At the r2SCAN+rVV10 level, the band of the C-H stretch of CH bonded to two C and Hf (5 modes per cell) at the reacting site before the step O-Hf(C5H5)(NMe2)(OH)* + H2O → O-Hf(C5H5)(OH)2* + HNMe2 (earlier: HfCp(NMe2)3 binds at O-H and loses NMe2 as HNMe2, then H2O replaces the grafted group's NMe2 with OH, releasing HNMe2) on α-cristobalite SiO$_{2}$(101) surface with 4.9 single silanol groups per nm² (1.6 nm² supercell) (remark: not checked against measurements) shows an IR intensity per cell from the dynamic dipole normal to the surface of 1.3 km/mol. According to DFT (PBEsol), the band of the Si-C stretch of CH3 bonded to Si (one mode per cell) at the reacting site after the step SiH3CH3(g) → SiH3* + CH3* (at two bonded surface atoms (bare Si and bare Si)) on otherwise H-terminated Si(110) (1.3 nm² supercell) (remark: not checked against measurements; the product may have lower forms; rough, from few k-points) has an I$_{IR}$ per cell (in-plane, x + y) of 5.5 km/mol. According to rev-vdW-DF2, the band of the antisymmetric Si-C stretch of CH3 bonded to Si (mixed with the rock of CH3 bonded to Si; the lower in wavenumber of 2 such; 2 modes per cell) at the reacting site after the step N-H* + SiMe3(NMe2) → N-SiMe3* + HNMe2 on a-Si$_{3}$N$_{4}$ surface model with NH$_{2}$ and NH terminations (areal densities of 4.3 and 4.3 nm⁻², respectively) (1.2 nm² supercell) (remark: not checked against measurements; one small patch, and a learned potential made the glass; the product may have lower forms) has an IR intensity per cell from the dynamic dipole normal to the surface of 7.0 km/mol. At the DFT (PBEsol) level, the band of the Al-O stretch of O bonded to Al, Ga and In (mixed with the Ga-O stretch of O bonded to Al, Ga and In; the higher in wavenumber of 2 such; one mode per cell) at the reacting site after the step O-H* + O-AlMe2* → (O)2AlMe* + CH4 (earlier: AlMe3 monomer binds at O-H and loses Me as CH4) on amorphous InGaZnO$_{4}$ surface carrying 6.9 × 10¹⁴ OH/cm² (1.2 nm² supercell) (remark: not checked against measurements; one small patch, and a learned potential made the glass; another conformer than in r2SCAN+rVV10; the product may have lower forms; rough, from few k-points) shows an I$_{IR}$ per cell (in-plane, x + y) of 190 km/mol.